Simulation summary

Formula & Space group & System & Theory & Remark & Result \\
\hline
IrCl adsorbed on Ir(111) precovered with 5.8 I per nm² & - & 1.03 nm² cell & r2SCAN+rVV10//rev-vdW-DF2 & the same calculation in rev-vdW-DF2 missed its lab check on clean surfaces & formation energy (reference species: Ir(s), HCl(g), H2(g)) 0.35 eV; E_ads − E_ads(clean surface), positive if weaker 0.40 eV \\
amorphous oxide of Ga and Zn in the atomic ratio 2:1 & - & Zn atom (bonded to 4 O; 3.00 Å from the defect) at an O vacancy (charge +2; the missing O was bonded to 3 Ga; nearest metals Ga at 2.4 Å, Ga at 2.5 Å, Ga at 2.6 Å, Ga at 2.8 Å and Zn at 3.0 Å) & HSE06 on r2SCAN geometries & such values missed their lab check; a learned potential made the glass; includes a lasting rearrangement of the glass & zinc-67 quadrupolar coupling C_Q -19.2 MHz \\
amorphous oxide of In and Zn in the atomic ratio 1:3 & - & In atom (bonded to 4 O; to 5 O without the defect; 2.62 Å from the defect) at an O vacancy (charge +2; the missing O was bonded to 1 In and 3 Zn; nearest metals Zn at 1.9 Å, In at 2.6 Å, Zn at 2.7 Å, Zn at 2.7 Å and Zn at 3.1 Å) & r2SCAN meta-GGA & not checked against measurements; a learned potential made the glass; without the cell's charged background, about 0.2 eV higher per unit of positive charge; with the core hole its sign may differ & initial-state In 1s core-level shift (CLS) from the mean In binding energy in the defect-free film 0.29 eV; In 1s BE shift (initial state only, same atom, defective minus pristine) 0.30 eV \\
gas-phase reaction BiH2(OiPr) → BiH2 + OiPr & - & - & ωB97M(2)//PBE0-D3(BJ) & not checked against measurements & BDE at 298 K 240.9 kJ mol⁻¹ \\
hydroxylated α-Al2O3(0001) termination with 15.3 μ-OH/nm² & - & N atom (bonded to 2 C and Zr) of intact adsorbed Zr(NMe2)4, surface concentration Γ = 0.73 nm⁻² & r2SCAN ΔSCF on r2SCAN+rVV10 geometries & not checked against measurements & N 1s core-level shift relative to N bonded to 2 C and Zr in gas-phase Zr(NMe2)4 -1.35 eV; initial-state N 1s binding-energy shift vs. N bound to 2 C and Zr in Zr(NMe2)4(g) -0.62 eV; final-state (screening) part of the N 1s shift (relative to N bonded to 2 C and Zr in gaseous Zr(NMe2)4) -0.73 eV \\
pristine RuAl(110) & - & surface Al atom (bonded to 6 Ru and 3 Al, and to O of the adsorbate; level with the adsorbate-free surface's top heavy atom) beside adsorbed atomic O, surface concentration Γ = 1.00 nm⁻² & r2SCAN+rVV10 & - & d_min(Al–Ru) 2.49 Å; longest Al-Ru bond distance 2.76 Å; d_min(Al–Al) 2.86 Å; upper end of the Al–Al bond-length range 2.98 Å; Al–O bond length to the adsorbate 1.79 Å \\
loss of a C atom from CH2C* to the Mo(110) surface, leaving CH2* + C* & - & - & RPBE//rev-vdW-DF2 & - & ETS − EIS, with the adsorbed reactant as initial state 1.22 eV \\
amorphous HfO2 with 6.7 OH per nm² & - & surface O atom (bonded to 2 Hf, and to Al of the adsorbate; 1.6 Å below the adsorbate-free surface's top heavy atom) beside intact adsorbed AlCl3, coverage 0.84 per nm² & r2SCAN on r2SCAN+rVV10 geometries & one small patch, and a learned potential made the glass; a bond of the surface opens & net Bader charge of the oxygen atom in the ground state -1.48 e; final-state partial charge on O from Bader analysis, including the charge of the core hole -0.86 e \\
rutile GeO2 & P42/mnm & Y on Ge's site, in its lowest form at each charge & HSE06 hybrid DFT & the supercell may bias an open shell's anisotropy; not checked against measurements & lowest eigenvalue of the elastic dipole tensor in charge state +1, with the Fermi level at the VBM (positive for lattice expansion) 23.6 eV; middle eigenvalue of the elastic dipole tensor, charge state +1, EF at the valence band maximum (positive for lattice expansion) 26.4 eV; elastic dipole tensor, max. principal value (q = +1, EF at VBM, > 0 for expansion) 37.0 eV \\
gaseous CH2C≡CH & - & name: propargyl radical & ωB97M-V//ωB97X-D3(BJ) & - & weight of C-centered 2p orbitals in the vertical-ionization hole orbital 99 %; RMS radius of the vertically ionized orbital 1.7 Å \\
gas-phase ion-pair formation e⁻ + SiMe2(NCO) → SiMe(NCO)⁺ + CH3⁻ + e⁻ & - & - & CCSD(T)//ωB97X-D3(BJ) & not checked against measurements & Eth (thermochemical, 0 K) 10.68 eV \\
a-InGaZnO4 model prepared by cooling at 3 K/ps & - & Ga atom (bonded to 5 O at 1.90 to 1.99 Å), pristine structure from quench run 8 & r2SCAN meta-GGA & such values missed their lab check; a learned potential made the glass & ⁷¹Ga quadrupole coupling constant (C_Q) -12.1 MHz; quadrupolar asymmetry parameter ηQ 0.26 \\
gaseous BFCl2 & - & name: dichlorofluoroborane & PBE0-D3(BJ)//ωB97X-D3(BJ) & - & vertical ionization energy 11.85 eV; adiabatic ionisation potential (AIP) 11.54 eV \\
gas-phase reaction SiH3OCH(CH3)2 → CH3CHCH2 + SiH3OH & - & - & ωB97M-V//PBE0-D3(BJ) & not checked against measurements & ΔH_298K of reaction 61.9 kJ mol⁻¹ \\
OH-terminated amorphous TiO2 (4.1 OH nm⁻²) & - & reaction Hf(MeCp)2Me(OMe) → Hf(MeCp)2(OMe)* + Me* (Hf(MeCp)2Me(OMe) = methoxo(methyl)bis(methylcyclopentadienyl)hafnium), 1.46 nm² surface unit cell & ωB97M-V//r2SCAN+rVV10 & not checked against measurements; one patch of a glass that a learned potential made & E(adsorbed products) − E(separated reactants), with the surface annealed -1.60 eV \\
short-circuited TiN(111)/Zn0.67Mg0.33O(0001)/TiN(111) capacitor with a wurtzite film and Ti-terminated electrodes & - & 8 cation layers thick, ordered alloy with zigzag minority-cation chains, rock-salt TiN strained to match the film, single domain & PBEsol with a finer k-mesh on r2SCAN+rVV10 geometries & the same calculation in HSE06 missed its lab check; the electrode is strained by up to 6.1%; an interface reacted; carriers spilled into the film in r2SCAN+rVV10, so barriers and fields reflect a pinned band edge, not the interface & electron barrier Φe at the interface with negative bound polarization charge -1.28 eV; n-type Schottky barrier with polarisation pointing towards the interface 0.03 eV; hole Schottky barrier height with polarization pointing away from the interface 2.87 eV; depth of the valence-band maximum below the electrode Fermi level (P toward the interface) 1.56 eV \\
cyclo-[CH2CH2CH2CH2CH] on Al-terminated Al3Ta(110) & - & - & RPBE//rev-vdW-DF2 & the same calculation in rev-vdW-DF2 missed its lab check & E_f (vs. CH4(g), H2(g)) 4.93 eV \\
a free-standing (001) film of 4 cation layers cut from polar orthorhombic (Pca21) ZrO2 & - & polar axis c, with 1 × (F⁻ added on the positive face and O replaced by F on the negative face) per 27 Å² cell & r2SCAN on r2SCAN+rVV10 geometries & not checked against measurements & surface energy σ (mean of both faces, relative to the crystal and free HF and H2O at 0 K) 1.0 J/m²; E_form referenced to monoclinic P21/c bulk and free molecular HF and H2O at 0 K 457.4 meV per cation; energy of the uncleaved crystal above the bulk monoclinic phase (space group P21/c) 50.0 meV per cation; vacuum level on the side the polarization points toward minus that on the opposite side -1.13 eV \\
an O vacancy near the interface of amorphous Al2O3 on amorphous InGa3Zn2O8 & - & 2.8 Å into the amorphous InGa3Zn2O8 from interface 2, at a site bonded to 3 Ga + 1 Zn, Fermi level at the VBM of amorphous InGa3Zn2O8, against O2 molecules & r2SCAN meta-GGA & one site in one model; not checked against measurements & formation energy of the +1 charge state 2.72 eV; formation energy of the 0 charge state 4.33 eV \\
bulk SnF4 crystal & I4/mmm & etch reaction SnF4(s) + HCl(g) → SnF3Cl(g) + HF(g) & ωB97M-V//r2SCAN+rVV10 & only r2SCAN+rVV10 has a lab check's verdict & energy change of the overall reaction per etched atom 1.52 eV \\
gas-phase ion-pair formation e⁻ + SbCl2(SMe) → SbCl(SMe)⁺ + Cl⁻ + e⁻ & - & - & B2GP-PLYP-D3(BJ)//ωB97X-D3(BJ) & not checked against measurements & Eth (thermochemical, 0 K) 7.25 eV \\
the reaction SiH4* → SiH3* + H* on W(110) & - & - & RPBE//rev-vdW-DF2 & it probably has a faster way to split & ETS − EIS, with the adsorbed reactant as initial state 0.03 eV; TS energy vs. gas-phase reactant -2.07 eV \\
amorphous Ga-Zn oxide (Ga:Zn = 1:5) & - & Zn atom (bonded to 3 O; to 4 O without the defect; 1.70 Å from the defect) at an O vacancy (charge 0; the missing O was bonded to 4 Zn; nearest metals Zn at 1.6 Å, Zn at 1.7 Å, Zn at 1.7 Å, Zn at 1.9 Å and Zn at 3.7 Å) & LAK on r2SCAN geometries & such values missed their lab check; a learned potential made the glass; the sign means little, as η is near 1 & zinc-67 quadrupolar coupling C_Q 16.6 MHz \\
aqueous reaction between the OH⁻ anion and SiF3-CH2SiH3 (a cluster analogue of SiC or SiCO) that breaks the Si–C linkage & - & associative attack at 1 molar etchant, with 3 more water molecules included explicitly & DLPNO-CCSD(T)/CBS//B3LYP-D4 plus ωB97M-V/SMD solvation & this method missed its lab check; no saddle was found, so a constrained structure stands in for it & ΔG at 25 °C from the separated reactants to the first transition state (Si–O bond formation with hydrogen transfer) 38.4 kJ mol⁻¹ \\